Calculated properties

HfSnO4 (Cmmm), -0.5% uniaxial strain along [010] by DFT (LDA) (remark: without LO-TO splitting) → top zone-centre optical mode 785 cm⁻¹